Simulation summary

formula; system; method; remark; trap depth E_c − E_t (+/-) [eV]; (+1/-1) charge transition level below the conduction band minimum, after any downhill hop in each charge state [eV]
interstitial H in amorphous InGaZnO4 (cooled at 3 K/ps); mean over sites; HSE06 (relaxed in HSE06); "a learned potential made the glass; not checked against measurements; the RPA puts such levels lower in energy; some of its traps are shallow in r2SCAN, and may ionise in a larger cell"; -0.74; -0.73